First-principles data

According to DFT-r2SCAN, tetragonal cesium sodium zinc sulfide (CsNaZnS2) (I-4m2) has a density of 3.682 g/cm3, an average nearest-neighbour interatomic distance of 2.768 Å, a cell length a of 4.259 Å, a unit-cell edge length c of 14.19 Å and an average distance from the Zn site to its 4 nearest neighbors of 2.530 Å.
According to DFT-r2SCAN, tetragonal intermetallic PtAg5 (P4/mmm) has a density of 12.07 g/cm3, an average nearest-neighbour interatomic distance of 2.852 Å, a cell length a of 2.863 Å, a unit-cell edge length c of 12.32 Å and a minimum Pt–neighbor distance d_min of 2.841 Å.
At the DFT-r2SCAN level, tetragonal indium scandium aluminum antimonide (InScAl2Sb4) (I-4) shows a density of 4.480 g/cm3, an average nearest-neighbour interatomic distance of 2.722 Å, a cell length a of 6.417 Å, a unit-cell edge length c of 12.62 Å and an average distance from the Sc site to its 4 nearest neighbors of 2.845 Å.
According to DFT-r2SCAN, Zr5VC6 (P-3m1) has a density of 6.488 g/cm3, an average nearest-neighbour interatomic distance of 2.302 Å, a cell length a of 3.276 Å, a unit-cell edge length c of 15.95 Å and an average distance from the Zr site to its 6 nearest neighbors of 2.335 Å.
At the DFT-r2SCAN level, monoclinic indium antimonate (C2/m) shows a density of 5.873 g/cm3, an average nearest-neighbour interatomic distance of 1.960 Å, a cell length a of 13.15 Å, a b lattice parameter of 3.950 Å, a unit-cell edge length c of 6.824 Å and a β (conventional cell) of 106.4 degrees. In experiments on InSbO4 (monoclinic), the density is 6.89 g/cm³.
According to DFT-r2SCAN, monoclinic tungsten aluminum silicide (W3Al2Si4) (C2) has a density of 9.535 g/cm3, an average nearest-neighbour interatomic distance of 2.537 Å, a cell length a of 4.686 Å, a b lattice parameter of 8.154 Å, a unit-cell edge length c of 6.543 Å and a β (conventional cell) of 90.17 degrees.
According to DFT-r2SCAN, tetragonal indium gallium aluminum antimonide (In3Ga2Al2Sb7) (I-4m2) has a density of 5.209 g/cm3, an average nearest-neighbour interatomic distance of 2.721 Å, a cell length a of 4.472 Å, a unit-cell edge length c of 44.33 Å and an average distance from the Sb site to its 4 nearest neighbors of 2.741 Å.
According to DFT-PBEsol, tetragonal intermetallic Ti4WCo5 (P4/mmm) has a density of 8.839 g/cm3, an average nearest-neighbour interatomic distance of 2.514 Å, a cell length a of 2.831 Å, a unit-cell edge length c of 15.70 Å and an average distance from the W site to its 14 nearest neighbors of 2.781 Å.
At the DFT-r2SCAN level, monoclinic CsRb2InBr2Cl2 (P2/m) shows a density of 3.384 g/cm3, an average nearest-neighbour interatomic distance of 3.341 Å, a cell length a of 8.300 Å, a b lattice parameter of 4.857 Å, a unit-cell edge length c of 8.338 Å and a β (conventional cell) of 108.6 degrees.
At the DFT-r2SCAN level, Cs2BiOF5 (I4mm) shows a density of 4.785 g/cm3, an average nearest-neighbour interatomic distance of 2.289 Å, a cell length a of 6.504 Å and an average distance from the Bi site to the atoms in its nearest-neighbour shell of 1.932 Å.
According to DFT-r2SCAN, orthorhombic perovskite magnesium titanate has a density of 4.059 g/cm3, an average nearest-neighbour interatomic distance of 1.969 Å, a cell length a of 5.272 Å, a b lattice parameter of 7.402 Å, a unit-cell edge length c of 5.039 Å and an average distance from the Mg site to its 8 nearest neighbors of 2.310 Å. As measured, MgTiO3 (rhombohedral, R-3) has a density of 3.84 g/cm³.
At the DFT-r2SCAN level, tetragonal rubidium potassium niobium oxide (RbKNb2O6) (I4mm) shows a density of 5.045 g/cm3, an average nearest-neighbour interatomic distance of 2.095 Å, a cell length a of 5.639 Å, a unit-cell edge length c of 8.413 Å, a mean bond length at the K site for 12-fold coordination of 2.875 Å and a mean bond length at the Rb site for 12-fold coordination of 2.874 Å.
According to DFT-r2SCAN, rhombohedral InGa2B2Bi5 (R3m) has a density of 7.645 g/cm3, an average nearest-neighbour interatomic distance of 2.554 Å, a cell length a of 4.281 Å, a unit-cell edge length c of 54.23 Å and an average distance from the Bi site to the atoms in its nearest-neighbour shell of 2.594 Å.
According to DFT-r2SCAN, orthorhombic tantalum zirconium carbide (TaZrC2) (Pmmn) has a density of 10.23 g/cm3, an average nearest-neighbour interatomic distance of 2.252 Å, a cell length a of 3.230 Å, a b lattice parameter of 4.589 Å, a unit-cell edge length c of 6.488 Å and an average distance from the Zr site to its 6 nearest neighbors of 2.325 Å.
At the DFT-PBEsol level, hexagonal copper(I) phosphide (P6_3/mmc) shows a density of 7.502 g/cm3, an average nearest-neighbour interatomic distance of 2.304 Å, a cell length a of 4.000 Å, a unit-cell edge length c of 7.078 Å and an average distance from the Cu site to the atoms in its nearest-neighbour shell of 2.545 Å. As measured, Cu3P (P63cm) has a density of 7.147 g/cm³.
At the DFT-HSE06 level, cubic sodium calcium cadmium phosphide (NaCaCdP) (F-43m) shows a density of 3.660 g/cm3, an average nearest-neighbour interatomic distance of 3.122 Å, a cell length a of 7.209 Å and an average distance from the P site to its 8 nearest neighbors of 3.122 Å.
According to DFT-r2SCAN, Ta7Ir (I4/mmm) has a density of 17.46 g/cm3, an average nearest-neighbour interatomic distance of 2.810 Å, a cell length a of 4.598 Å, a unit-cell edge length c of 13.12 Å and an average distance from the Ta site to the atoms in its nearest-neighbour shell of 2.977 Å.
According to DFT-PBEsol, tetragonal intermetallic WMnCoGa (I4/mmm) has a density of 12.41 g/cm3, an average nearest-neighbour interatomic distance of 2.475 Å, a cell length a of 4.063 Å, a unit-cell edge length c of 11.92 Å, a mean bond length at the Co site for 12-fold coordination of 2.639 Å and a mean bond length at the Mn site for 12-fold coordination of 2.637 Å.
At the DFT-r2SCAN level, trigonal intermetallic AlAu (P-3m1) (superlattice with a 4 + 4 repeat) shows a density of 11.07 g/cm3, an average nearest-neighbour interatomic distance of 2.763 Å, a cell length a of 2.925 Å, a unit-cell edge length c of 18.13 Å, a mean bond length at the Al site for 12-fold coordination of 2.846 Å and a mean bond length at the Au site for 12-fold coordination of 2.907 Å. When AlAu (distorted MnP (B31) type, P21/m) is measured, the density is 11 g/cm³ (X-ray density, Guinier X-ray diffraction).
According to DFT-r2SCAN, rhombohedral intermetallic BaScPdCd (R3m) has a density of 5.634 g/cm3, an average nearest-neighbour interatomic distance of 2.931 Å, a cell length a of 4.805 Å, a unit-cell edge length c of 17.74 Å and an average distance from the Sc site to its 6 nearest neighbors of 2.844 Å.
At the DFT-r2SCAN level, tetragonal intermetallic ScPt2Ga (I-4m2) shows a density of 13.11 g/cm3, an average nearest-neighbour interatomic distance of 2.752 Å, a cell length a of 3.891 Å, a unit-cell edge length c of 8.445 Å and an average distance from the Ga site to its 12 nearest neighbors of 2.831 Å.
At the DFT-r2SCAN level, orthorhombic barium tetrafluorostannate (Amm2) shows a density of 4.812 g/cm3, an average nearest-neighbour interatomic distance of 2.293 Å, a cell length a of 5.754 Å, a b lattice parameter of 6.340 Å, a unit-cell edge length c of 6.282 Å and an average distance from the Sn site to its 4 nearest neighbors of 2.214 Å. In experiments on BaSnF4 (tetragonal, P4/nmm), the density is 5.15 g/cm³ (X-ray density).
At the DFT-r2SCAN level, orthorhombic intermetallic Pt2Rh3Au4 (Fmm2) shows a density of 17.33 g/cm3, an average nearest-neighbour interatomic distance of 2.759 Å, a cell length a of 3.961 Å, a b lattice parameter of 11.98 Å, a unit-cell edge length c of 12.01 Å and a mean bond length at the Pt site for 12-fold coordination of 2.803 Å.
According to DFT-r2SCAN, tetragonal intermetallic TiZrBi (I4/mmm) has a density of 8.623 g/cm3, an average nearest-neighbour interatomic distance of 2.902 Å, a cell length a of 4.202 Å, a unit-cell edge length c of 15.18 Å and an average distance from the Ti site to its 5 nearest neighbors of 2.953 Å.
According to DFT-r2SCAN, orthorhombic Al3Ga2PAs4 (Imm2) has a density of 4.098 g/cm3, an average nearest-neighbour interatomic distance of 2.433 Å, a cell length a of 3.982 Å, a b lattice parameter of 3.983 Å, a unit-cell edge length c of 28.15 Å and an average distance from the Al site to its 4 nearest neighbors of 2.441 Å.
According to DFT-r2SCAN, rhombohedral potassium cadmium nitride (K4CdN2) (R-3m) has a density of 2.829 g/cm3, an average nearest-neighbour interatomic distance of 2.505 Å, a cell length a of 5.132 Å, a unit-cell edge length c of 22.91 Å and an average distance from the K site to the atoms in its nearest-neighbour shell of 3.178 Å.
According to DFT-PBEsol, orthorhombic intermetallic RuRh3Au4 (C222) has a density of 16.40 g/cm3, an average nearest-neighbour interatomic distance of 2.756 Å, a cell length a of 5.554 Å, a b lattice parameter of 7.868 Å, a unit-cell edge length c of 5.551 Å and a mean bond length at the Rh site for 12-fold coordination of 2.780 Å.
At the r2SCAN+D3(BJ) level, monoclinic Po3TeSe8 (C2) shows a density of 6.570 g/cm3, an average nearest-neighbour interatomic distance of 2.533 Å, a cell length a of 10.81 Å, a b lattice parameter of 8.180 Å, a unit-cell edge length c of 7.934 Å and a β (conventional cell) of 92.37 degrees.
According to DFT-r2SCAN, orthorhombic intermetallic PtPdAgZn (Pmmm) has a density of 13.02 g/cm3, an average nearest-neighbour interatomic distance of 2.726 Å, a cell length a of 3.741 Å, a b lattice parameter of 3.967 Å, a unit-cell edge length c of 4.081 Å and an average distance from the Zn site to its 12 nearest neighbors of 2.780 Å.
According to DFT-r2SCAN, cubic CdO2 (Pa-3) (-3.6% biaxial strain in the (110) plane) has a density of 6.591 g/cm3, an average nearest-neighbour interatomic distance of 1.737 Å, a d_min(Cd–first shell) of 2.233 Å, a longest Cd–X distance (X = first-shell neighbor) of 2.321 Å and a strain perpendicular to the (110) plane of 4.406 %.
According to DFT-HSE06, tetragonal magnesium zinc oxide (MgZnO2) (I-42d) has a density of 4.254 g/cm3, an average nearest-neighbour interatomic distance of 1.971 Å, a cell length a of 4.551 Å, a unit-cell edge length c of 9.172 Å and a mean bond length at the Zn site for 4-fold coordination of 1.985 Å.
According to DFT-r2SCAN, cubic Ga4SbAs3 (P-43m) has a density of 5.358 g/cm3, an average nearest-neighbour interatomic distance of 2.493 Å, a cell length a of 5.787 Å and an average distance from the Sb site to its 4 nearest neighbors of 2.590 Å.